trigonal NaCaLuF₆ (P3) | DFT (r2SCAN) | ΔEf: -4.06 eV per atom